Computed values

| Crystal | Symmetry | Case | Theory | Result |
|---|---|---|---|---|
| AsO₄Ru | I4₁md | substitutional N impurity at the O site (NO) (next to 2 As and 1 Ru), substituted fraction x = 1/16 | AM05 | electronic DOS in a window of about ±0.4 eV centered on the Fermi energy 0.393 states/eV per atom |
| N₃Sc₂Y | P3̄m1 | substitutional Hf impurity at the Sc site (HfSc), substituted fraction x = 1/8 | DFT (PBEsol) | electronic DOS in a window of about ±0.4 eV centered on the Fermi energy 0.088 states/eV per atom |
| Br₄Cl₂RuTl₂ | C2/m | - | r2SCAN meta-GGA | maximum local spin moment 1.415 μ_B |
| Ca₃O₈V₂ | C2/m | substitutional Ti impurity at the vanadium site (Ti_V), substituted fraction x = 1/8 | HSE06 hybrid DFT | substitution energy E_sub 1.52 eV |
| CSeY₂ | R3̄m | - | HSEsol | calculated band-gap energy 0.31 eV |
| MoNNb | P3m1 | (112̄0) surface, 7.7 Å thick film | DFT (PBEsol) | electronic DOS in a window of about ±0.2 eV centered on the Fermi energy 0.834 states/eV per atom |
| LaO₃Sc | P2₁/m | - | SevenNet-l3i5+D3(BJ) (machine-learned potential) | bulk modulus K 91 GPa |
| RhSSb | P2₁3 | (001) surface, 9.0 Å thick film | sX-LDA | EA 4.92 eV |